compound & system & method & remark & result \\
\hline
amorphous Al2O3 with 7.2×10¹⁴ OH/cm² & reaction O-[C10H23Si]* + MoCl5 → O-MoCl4* + [C10H23Si]Cl at a full inhibitor layer of (dimethylamino)dimethyl(octyl)silane (bound by SiMe2(nOct)(NMe2) + H* → SiC10H23* + C2H7N; 2.7 per nm²), less one molecule per cell,, 1.11 nm² cell & r²SCAN+rVV10 & an unconfirmed saddle; energies may be too low, as the slab itself rearranged; one patch of a glass that a learned potential made; the slab has a lower form & atoms-in-molecules (AIM) charge of the reacting O atom at the transition state -1.37 e; atoms-in-molecules (AIM) charge of the reacting Si atom at the transition state 2.87 e; atoms-in-molecules (AIM) charge of the reacting Mo atom at the transition state 2.21 e; atoms-in-molecules (AIM) charge of the reacting Cl atom at the transition state -0.59 e \\
bare W(110) & reaction [C5H7O2]* + Mo(MeCp)(CO)2(NO) → [C5H7O2]Mo(MeCp)(CO)(NO)* + CO (Mo(MeCp)(CO)2(NO) = dicarbonyl(methylcyclopentadienyl)(nitrosyl)molybdenum) at a full inhibitor layer of acetylacetone (enol) (bound by Hacac → C5H7O2* + ½ H2; 2.7 per nm²), 1.48 nm² cell & r²SCAN+rVV10 & a spectator ligand has slipped on or left its metal; an unconfirmed saddle & atoms-in-molecules (AIM) charge of the reacting O atom at the transition state -1.21 e; atoms-in-molecules (AIM) charge of the reacting Mo atom at the transition state 1.59 e; atoms-in-molecules (AIM) charge of the reacting C atom at the transition state -0.09 e \\
amorphous SiO2 with 4.1×10¹⁴ OH/cm² & reaction O-H* + Hf(NMe2)4 → O-Hf(NMe2)3* + HNMe2 (Hf(NMe2)4 = tetrakis(dimethylamido)hafnium) at a full inhibitor layer of pivalic acid (bound by tBuCOOH + OH* → C5H9O2* + H2O; 2.8 per nm²), 1.45 nm² cell & r²SCAN+rVV10 & an unconfirmed saddle; one patch of a glass that a learned potential made; the slab has a lower form & atoms-in-molecules (AIM) charge of the reacting O atom at the transition state -1.60 e; atoms-in-molecules (AIM) charge of the reacting H atom at the transition state 0.46 e; atoms-in-molecules (AIM) charge of the reacting Hf atom at the transition state 2.49 e; atoms-in-molecules (AIM) charge of the reacting N atom at the transition state -1.17 e \\
amorphous TiO2 with 4.1×10¹⁴ OH/cm² & reaction O-[C4H12NSi]* + HfCl4 → O-HfCl3* + [C4H12NSi]Cl* at a full inhibitor layer of bis(dimethylamino)dimethylsilane (bound by SiMe2(NMe2)2 + H* → SiC4H12N* + C2H7N; 2.0 per nm²), less one molecule per cell,, 1.46 nm² cell & r²SCAN+rVV10 & one patch of a glass that a learned potential made & atoms-in-molecules (AIM) charge of the reacting O atom at the transition state -1.32 e; atoms-in-molecules (AIM) charge of the reacting Si atom at the transition state 2.96 e; atoms-in-molecules (AIM) charge of the reacting Hf atom at the transition state 2.54 e; atoms-in-molecules (AIM) charge of the reacting Cl atom at the transition state -0.71 e \\
amorphous HfO2 with 6.7 OH per nm² & reaction O-H* + Hf(MeCp)2Me2 → O-Hf(MeCp)2Me* + CH4 (Hf(MeCp)2Me2 = dimethylbis(methylcyclopentadienyl)hafnium) at a full inhibitor layer of acetic acid (bound by AcOH + OH* → C2H3O2* + H2O; 6.7 per nm²), less one molecule per cell,, 1.19 nm² cell & r²SCAN+rVV10 & a surface atom is drawn up, over an unknown barrier; an unconfirmed saddle; one patch of a glass that a learned potential made & atoms-in-molecules (AIM) charge of the reacting O atom at the transition state -1.29 e; atoms-in-molecules (AIM) charge of the reacting H atom at the transition state 0.47 e; atoms-in-molecules (AIM) charge of the reacting Hf atom at the transition state 2.24 e; atoms-in-molecules (AIM) charge of the reacting C atom at the transition state -0.45 e \\
hydroxylated monoclinic ZrO2(-111), with 4.5 bridging OH per nm² & reaction O-H* + Hf(NMe2)4 → O-Hf(NMe2)3* + HNMe2 (Hf(NMe2)4 = tetrakis(dimethylamido)hafnium) at a full inhibitor layer of butanal (bound by butanal + H* → C4H9O*; 3.0 per nm²), 1.33 nm² cell & r²SCAN+rVV10 & an unconfirmed saddle & atoms-in-molecules (AIM) charge of the reacting O atom at the transition state -1.37 e; atoms-in-molecules (AIM) charge of the reacting H atom at the transition state 0.56 e; atoms-in-molecules (AIM) charge of the reacting Hf atom at the transition state 2.46 e; atoms-in-molecules (AIM) charge of the reacting N atom at the transition state -1.26 e \\
a-WO3 with 4.1 OH/nm² (W native oxide model) & reaction Ru(dmbd)(CO)3 → C9H9O3Ru* + H* (by C-H scission; Ru(dmbd)(CO)3 = tricarbonyl(2,3-dimethylbutadiene)ruthenium), 1.46 nm² cell & r²SCAN+rVV10 & one patch of a glass that a learned potential made & atoms-in-molecules (AIM) charge of the reacting O atom at the transition state -1.18 e; atoms-in-molecules (AIM) charge of the reacting W atom at the transition state 2.85 e; atoms-in-molecules (AIM) charge of the reacting C atom at the transition state -0.64 e; atoms-in-molecules (AIM) charge of the reacting H atom at the transition state 0.42 e \\
amorphous Ta2O5 with 4.7×10¹⁴ OH/cm² & reaction Ru(tmm)(CO)3 → Ru(tmm)(CO)2* + CO (Ru(tmm)(CO)3 = tricarbonyl(trimethylenemethane)ruthenium) at a full inhibitor layer of (dimethylamino)trimethylsilane (bound by SiMe3(NMe2) + H* → SiC3H9* + C2H7N; 3.9 per nm²), less one molecule per cell,, 1.27 nm² cell & r²SCAN+rVV10 & one patch of a glass that a learned potential made; the slab has a lower form & atoms-in-molecules (AIM) charge of the reacting O atom at the transition state -1.21 e; atoms-in-molecules (AIM) charge of the reacting Ru atom at the transition state 0.86 e; atoms-in-molecules (AIM) charge of the reacting C atom at the transition state 1.13 e \\
Cu native-oxide surrogate, Cu2O(100) with 5.6 bridging OH per square nanometer & reaction O-H* + HfCl4 → O-HfCl3* + HCl at a full inhibitor layer of aniline (bound by aniline + OH* → C6H6N* + H2O; 4.2 per nm²), 1.43 nm² cell & r²SCAN+rVV10 & - & atoms-in-molecules (AIM) charge of the reacting O atom at the transition state -1.22 e; atoms-in-molecules (AIM) charge of the reacting H atom at the transition state 0.39 e; atoms-in-molecules (AIM) charge of the reacting Hf atom at the transition state 2.46 e; atoms-in-molecules (AIM) charge of the reacting Cl atom at the transition state -0.41 e \\
β-Si3N4(0001) with surface group densities of 6.0 nm⁻² (OH) and 6.0 nm⁻² (NH) & reaction O-H* + MoO2Br2 → O-MoO2Br* + HBr, 1.50 nm² cell & r²SCAN+rVV10 & the slab has a lower form & atoms-in-molecules (AIM) charge of the reacting O atom at the transition state -1.37 e; atoms-in-molecules (AIM) charge of the reacting H atom at the transition state 0.43 e; atoms-in-molecules (AIM) charge of the reacting Mo atom at the transition state 2.49 e; atoms-in-molecules (AIM) charge of the reacting Br atom at the transition state -0.49 e \\